Simulation summary

vdW-DF2 run on SnCdO2 (Pm), V_O (q = 0) (site 6 of 6), 24-atom cell, chemical potentials of the pure elements finished: formation energy E_f = 3.2 eV
SevenNet-l3i5 (machine-learned potential) run on HfNb2B4 (Immm), neutral Hf-on-Nb antisite, 35-atom cell, from the pure elements finished: formation energy E_f = -0.1 eV
r2SCAN+D3(BJ)-ATM run on ordered LaAs0.5Sb0.5 (P63/mmc), V_La (q = 0), 32-atom cell, chemical potentials of the pure elements finished: formation energy E_f = 6.3 eV
WC run on In6NiRh5 (P2/m), Ni_In (q = 0) (next to 6 In, 2 Ni and 6 Rh), 24-atom cell, chemical potentials of the pure elements (remark: doubtful: it includes the strain energy of another functional's geometry) finished: formation energy E_f = 1.2 eV
mBEEF run on Ti3CrAl2C2 (P3m1), neutral Al vacancy (next to 6 Al, 3 Cr and 3 Ti), 32-atom cell, from the pure elements (remark: doubtful: it includes the strain energy of another functional's geometry) finished: formation energy E_f = 2.2 eV
vdW-DF2 run on Mn3Ti (P3m1), V_Mn (q = 0) (site 1 of 5), 36-atom supercell, Mn-rich conditions (remark: doubtful: it includes the strain energy of another functional's geometry) finished: formation energy E_f = 1.9 eV
r²SCAN run on Zr2O (P312), neutral Zr vacancy (site 1 of 2), 36-atom cell, Zr-rich finished: formation energy E_f = 2.5 eV
r²SCAN run on Ni3Co (P-6m2), V_Ni (q = 0) (next to 12 Ni), 36-atom supercell, Ni-rich conditions finished: formation energy E_f = 1.5 eV
PET-OMat-S (machine-learned potential) run on Ir3Ru3W2 (Pm), V_Ir (q = 0) (site 2 of 3), 32-atom cell, chemical potentials of the pure elements finished: formation energy E_f = 3.5 eV
r2SCAN+rVV10 run on VTi4O8 (C2/m), Vac_O (q = 0) (next to 2 Ti and 1 V), 26-atom cell, chemical potentials of the pure elements finished: formation energy E_f = 5.6 eV
r2SCAN+rVV10 run on Zn2Sn3MgO6 (Cm), V_Sn (q = 0) (site 3 of 3), 24-atom cell, chemical potentials of the pure elements finished: formation energy E_f = 4.6 eV
PBEsol run on double perovskite ZnUBa2O6, U_Ba (q = 0), 40-atom cell, chemical potentials of the pure elements finished: formation energy E_f = 1.8 eV
r²SCAN run on Sc6O5 (C2/m), V_O (q = 0) (site 2 of 3), 33-atom supercell, O-rich conditions finished: formation energy E_f = 6.3 eV
PBEsol run on ScGa3Al3N7 (Cm), neutral H interstitial, 42-atom cell, from the pure elements finished: formation energy E_f = 2.0 eV
HSE06 run on ZnMg5 (R32), Mg_Zn (q = 0), 48-atom supercell, Zn-rich conditions (remark: doubtful: it includes the strain energy of another functional's geometry) finished: formation energy E_f = 0.1 eV
r²SCAN run on Ga2RhSr6 (P31m), V_Sr (q = 0) (12-fold site), 27-atom cell, chemical potentials of the pure elements finished: formation energy E_f = 1.3 eV
r2SCAN+SOC run on ordered Sn0.25Ge0.75 (R3m), Ge_Sn (q = 0) (site 1 of 2), 32-atom supercell, Ge-rich conditions (remark: doubtful: it includes the strain energy of another functional's geometry) finished: formation energy E_f = 0.1 eV
PBEsol run on NiScMg (P4/mmm), O_i (q = 0), 24-atom cell, chemical potentials of the pure elements finished: formation energy E_f = -4.2 eV
PBEsol run on In3Pd12Sb (P4/mmm), V_Pd (q = 0) (site 5 of 5), 32-atom cell, chemical potentials of the pure elements finished: formation energy E_f = 1.1 eV
HSE06 run on ordered SnSi2.5Ge0.5C3 (P1), Si_Sn (q = 0) (next to 2 C), 28-atom cell, chemical potentials of the pure elements (remark: doubtful: it includes the strain energy of another functional's geometry) finished: formation energy E_f = -1.7 eV
r²SCAN run on NbCaSi2O7 (C2), V_O (q = 0) (site 1 of 4), 33-atom cell, chemical potentials of the pure elements finished: formation energy E_f = 6.0 eV
r2SCAN+SOC run on Hf2CoCu3Al2 (P3m1), neutral Cu vacancy (next to 3 Al, 1 Co, 3 Cu and 4 Hf), 32-atom cell, from the pure elements (remark: doubtful: it includes the strain energy of another functional's geometry) finished: formation energy E_f = 1.5 eV
r²SCAN run on SnZnO3 (R32), Cu_i (q = 0), 40-atom cell, chemical potentials of the pure elements finished: formation energy E_f = 3.4 eV
MACE-MPA-0 (machine-learned potential) run on AlCuRh14 (P4/mmm), V_Rh (q = 0) (site 1 of 5), 32-atom cell, chemical potentials of the pure elements finished: formation energy E_f = 1.7 eV